| Crystal | Symmetry | Method | Remark | Energy of mixing ΔE<sub>mix</sub> (reference states: Li<sub>3</sub>PSSe<sub>3</sub> and Li<sub>3</sub>AsSSe<sub>3</sub>, both in space group Cm) [meV atom⁻¹] |
|---|---|---|---|---|
| Li6AsPS2Se6 | Cm | PBEsol+D3(BJ) | doubtful: it includes the strain energy of another functional's geometry | 0.429 |